Calculated properties

Ba4Zr3S10 (I4/mmm), +3% uniaxial strain along [110] | HSE06 hybrid DFT | a-axis lattice constant: 5.056 Å | c lattice constant: 35.43 Å | ρ: 4.197 g/cm^3 | mean distance to the closest neighbouring atom: 2.690 Å | smallest first-neighbour distance of sulfur: 2.474 Å | longest S–neighbour distance in the first coordination sphere: 2.577 Å
Mn2As2O7 (C2/m), spins ferromagnetic | DFT (PBEsol) | highest spin moment of any atom: 4.356 μ_B